{"formula": "orthorhombic Mg2 Ru1 Sc3", "sg": "Cmmm", "xc": "r2SCAN", "mean atomic volume [Å³/atom]": 20.9}
{"formula": "HfCuGeAs", "sg": "P4/nmm", "xc": "r2SCAN", "mean atomic volume [Å³/atom]": 16.4}
{"formula": "rhombohedral Ag4 Ca1 In2 Mg1", "sg": "R-3m", "xc": "r2SCAN", "mean atomic volume [Å³/atom]": 20.2}
{"formula": "tetragonal Ag1 Ca2 Ge1", "sg": "P4/mmm", "xc": "r2SCAN", "mean atomic volume [Å³/atom]": 24.0}